Computed values

GGA-PBEsol gives SbGa₃P₂As₂ (space group P3m1) (P = 4 GPa) (remark: without LO-TO splitting) a highest phonon wavenumber at q = 0 (without LO–TO splitting) of 375 cm-1.
r²SCAN gives Zr₃MnO (space group Pm3̄m) (uniaxial strain ∥ [110]: -2%) a volume per atom of 17.5 A^3/atom.
GGA-PBEsol predicts that CoRh₂Pt (space group I4̄m2) has a DOS within ~0.2 eV of EF of 1.376 states/eV per atom, a Fermi velocity averaged over the Fermi surface of 3.138 10⁵ m/s, a spin polarisation of the electronic states near the Fermi level of -14.43 %, a Voigt–Reuss–Hill shear modulus of 138.1 GPa, a Hill-averaged Young's modulus of 353.4 GPa and an elastic stiffness coefficient c11 of 397.4 GPa.
AM05+SOC predicts that Y₂GaAl (space group Fm3̄m) has a DOS within ~0.2 eV of EF of 0.434 states/eV per atom.
HISS predicts that Rb₃WO₃F₃ (space group R3) has an elastic stiffness coefficient c33 of 35.97 GPa, an elastic stiffness coefficient c44 of 17.30 GPa, a νH of 0.317, an isotropic aggregate VP of 3.277 km/s, an aggregate shear-wave velocity VS of 1.698 km/s and a Debye characteristic temperature from elastic data of 211.3 K.
r²SCAN+SOC gives W2CSi (space group Pmn21) a DOS within ~0.2 eV of EF of 0.452 states/eV per atom.
HSE gives FeCoNi₂ (space group P4/mmm) ((001) in-plane biaxial strain of +2%, no out-of-plane cell relaxation) a DOS within ~0.2 eV of EF of 0.331 states/eV per atom, a spin polarisation of the electronic states near the Fermi level of -48.59 %, a largest atomic spin magnetic moment of 3.415 Bohr magnetons, an elastic strain energy of 8.745 meV/atom and an avg. in-plane stress (+ = tension) of 5.979 GPa.
PET-OMat-S+D3(BJ) (machine-learned potential) gives GaPSe4 (space group P-42c) (at 1 GPa) a volume per atom of 25.8 A^3/atom.
HSE predicts that GaGe₂Sb (space group I4̄2d) (P = 3 GPa) has a calculated energy band gap of 0.59 eV.
r²SCAN+D3(BJ) gives HfSnS₂Te₂ (space group P3m1) (remark: without LO-TO splitting) a highest phonon wavenumber at q = 0 (without LO–TO splitting) of 299 cm-1.
HSE predicts that Ga₂S₂Te (space group Cc) (uniaxial strain ∥ [100]: -3%) has a calculated energy band gap of 2.64 eV.
HSE predicts that RbLiI2 (space group Immm) has a calculated energy band gap of 4.58 eV.
AM05 predicts that lanthanum scandate (space group P2₁/m) has an electron effective mass of 0.76 m_e.
HSE predicts that SrPbSn₂O₆ (space group R3) has a calculated energy band gap of 3.66 eV.
BEEF-vdW predicts that AgTaCl₆ (space group R3̄) ((0001) in-plane biaxial strain of +1.5%, no out-of-plane cell relaxation) has a lowest optical phonon frequency at Γ (imaginary shown as negative) of 24.93 cm-1.
GGA-PBEsol gives Sr₂HfS₄ (space group Pbam) (+1% [010] uniaxial strain, lateral dimensions fixed) (remark: without LO-TO splitting) a highest phonon wavenumber at q = 0 (without LO–TO splitting) of 328 cm-1.